Task: estimate the HISS+SOC result for an Al3B2P4As(010) slab in No. 8 (thickness t = 5.3 Å).
Answer: theoretical min. direct gap 0.938 eV

Task: estimate the HISS result for RaAs2O6 in No. 162.
Answer: theoretical min. direct gap 6.510 eV

Task: estimate the r²SCAN result for a Mg2GeO4(001) slab in No. 70 (thickness t = 5.4 Å).
Answer: theoretical min. direct gap 3.698 eV
When Mg2GeO4 (spinel, Fd-3m) is measured, the optical gap is 5.1 eV (film, spectroscopic ellipsometry).

Q: What does HSE06 give for a Mg2GeSiO6(010) slab in No. 14 (thickness t = 7.6 Å)?
A: The theoretical min. direct gap is 4.539 eV.

Task: estimate the HSE06 result for a NbAsO5(100) slab in No. 85 (thickness t = 16.5 Å).
Answer: theoretical min. direct gap 4.221 eV

Q: What does HSEsol give for KBr2 in No. 12?
A: The theoretical min. direct gap is 3.359 eV.

Task: estimate the r²SCAN result for ordered CdS0.2Te0.8 in No. 160.
Answer: theoretical min. direct gap 0.718 eV

Q: What does sX-LDA give for ordered Mg0.5Hg0.5I in No. 166?
A: The theoretical min. direct gap is 3.022 eV.

Q: What does HSEsol give for a sheet of SnInSbTe4 in R3m (1 layer)?
A: The theoretical min. direct gap is 1.052 eV.

Task: estimate the HSE06 result for the (100) surface of AcZnAsO in P4/nmm (4.1 Å film).
Answer: theoretical min. direct gap 1.686 eV

Q: What does r2SCAN+D4 give for an ordered Ba0.5Sr0.5Te(11-20) slab in No. 160 (thickness t = 4.7 Å)?
A: The theoretical min. direct gap is 2.328 eV.

Task: estimate the PBEsol result for a Pb4SSeTe2(010) slab in No. 12 (thickness t = 8.8 Å).
Answer: theoretical min. direct gap 1.032 eV

Task: estimate the HSE06 result for an YWN3(001) slab in No. 15 (thickness t = 8.7 Å).
Answer: theoretical min. direct gap 2.570 eV

Task: estimate the r²SCAN result for a Zn3S2Te(11-20) slab in No. 156 (thickness t = 4.0 Å).
Answer: theoretical min. direct gap 3.210 eV

Task: estimate the HSE06 result for MgHfN2 in No. 166.
Answer: theoretical min. direct gap 3.502 eV

Task: estimate the HISS result for Ga3SeS2 in No. 8.
Answer: theoretical min. direct gap 2.691 eV and harmonic average of the effective mass of holes over crystal directions 0.430 m_0